According to HSE12, the (11-20) surface of KBiSTe (space group R3m) (6.4 Å film) has an EA of 3.04 eV.

According to r²SCAN, the (100) surface of Mg4NiO5 (space group No. 12) (d_slab = 17.1 Å) has an EA of 4.35 eV.